1. a-Na2Si2O5, one H2O molecule, at one cell's bottleneck, in a ring of 4 Na, 2 Si and 6 O atoms, centred 1.45 Å from the nearest atom of the undisturbed glass, closest contact H to O 1.53 Å: r2SCAN+rVV10 (remark: a learned potential made the glass; bonds of the glass change; for the intact gas, which may also react with the glass; a lower path may be missing) length of the activated jump 3.2 Å, maximum displacement of any glass atom between the initial and final states of the hop 1.6 Å, ΔE‡ for that one hop from the shallower to the deeper site (coarser settings) 0.33 eV, energy barrier for that single jump from its lower-energy side at coarser settings 0.67 eV
2. isolated slab with 5 metal-atom layers built from bulk Fm-3m HfO2 in the (111) orientation, HF adsorbed on both faces, 1 per 44 Å² on each: r2SCAN on r2SCAN+rVV10 geometries (remark: not checked against measurements; the film left that phase as it relaxed, and what it became depends on the search; the bare film was held to its symmetry) reaction energy per HF taken up by the bare film (negative if exothermic) -2.675 eV
3. amorphous SiO2 with 4.1 OH per nm², band of the bend of OH bonded to Si (the 2nd highest in wavenumber of 3 such; 2 modes per cell) at the reacting site before the step O-H* + O-MoOCl3* → (O)2MoOCl2* + HCl (earlier: MoOCl4 binds at O-H and loses Cl as HCl), 1.5 nm² cell: PBEsol (remark: such values missed their lab check in r2SCAN+rVV10; one small patch, and a learned potential made the glass) intensity-weighted harmonic frequency ΣI_iω_i/ΣI_i 881 cm-1
4. Ru(CH2CHCHCH2)(PhEt) adsorbed on Ru(0001) precovered with 7.5 H per nm², 1.59 nm² cell, PhEt: ethylbenzene: RPBE//rev-vdW-DF2 (remark: the same calculation in rev-vdW-DF2 missed its lab check on clean surfaces; a bond is so stretched that an adsorbate may be little more than its pieces) adsorption energy E_ads (negative = bound) -0.33 eV, adsorption energy difference from the bare surface (positive if weaker) 0.41 eV